Calculated properties

We ran PBEsol+D3(BJ) on magnesium cadmium sulfide (MgCdS2) (P-4m2) and found that its mean atomic volume is 23.4 Å³/atom. When Ba2SrCaS4 (Cmmm) is calculated with PET-OMat-S (machine-learned potential), the mean atomic volume is 30.0 Å³/atom.